Calculated properties

r2SCAN+rVV10 predicts that the etch step *Zr + *OH + HBr(g) → *Zr-Br + H2O(g) (HBr turning OH into H2O; once the site has reacted with 1 HBr) on clean (001) face of ZrO2 in the monoclinic phase (supercell cross-section 1.07 nm²) (remark: the path doesn't form the gaseous product; the surface is metastable, as it has a lower form) has a Zr-Br distance at the transition state (a bond that the reaction forms) of 3.07 Å, a O-H distance at the transition state (a bond that the reaction forms) of 1.39 Å, a Br-H distance at the transition state (a bond that the reaction breaks) of 1.58 Å, a O-Zr distance at the transition state (a bond that the reaction breaks, shorter of two) of 2.20 Å, a O-Zr distance at the transition state (a bond that the reaction breaks, longer of two) of 2.44 Å and a lower bound on the transition state's imaginary frequency of 417 cm-1.